{"compound": "Cs2PbCdBr3Cl3", "space_group": "#65", "method": "PET-OMat-S (machine-learned potential)", "remark": "doubtful: the cell and its end members may not have kept one structure", "energy relative to the composition-weighted average of Cs2PbCdCl6 and Cs2PbCdBr6 in their P4/mmm forms [meV atom⁻¹]": 13.51}